Calculated properties

AlH3(N(CH3)3) adsorbed on Ir(111) precovered with 3.1 acac per nm², 1.61 nm² cell, acac: acetylacetonate by rev-vdW-DF2 (remark: a bond is so stretched that an adsorbate may be little more than its pieces; the layer rearranges into a higher form than its reference, and a lower one may exist; an adsorbed state may be short-lived; it may split as it lands; the layer has a lower arrangement that the search missed; the search may have missed a lower arrangement of the layer) -> shortest bond from adsorbate Al to surface Ir 2.46 Å, shortest bond from adsorbate H to surface Ir 1.63 Å, Al-N bond length within the adsorbate 2.08 Å, longest C-N bond length within the adsorbate 1.49 Å, longest Al-H bond length within the adsorbate 1.94 Å